AlHMe2 adsorbed on bare W(110), coverage 0.88 per nm², intact
functional: rev-vdW-DF2
remark: at best metastable, as a reacted form is lower in r2SCAN+rVV10
shortest Al(adsorbate)-W(surface) bond length: 2.70 Å